Computed values

When Cs2TlSb in Fm-3m is calculated with HSE06, the theoretical electronic band gap is 0.59 eV.

We ran PBEsol on calcium zirconium hexafluoride in P4<sub>2</sub>/m and found that its average volume per atom is 12.8 A^3/atom.

We ran r2SCAN on magnesium metaborate in I-4 and found that its average volume per atom is 8.3 A^3/atom.

We ran r²SCAN, for the best-conducting or the mean polarisation on BaPdP in P63/mmc and found that its lowest plasmon energy for the most conductive or the average polarisation is 3.01 eV.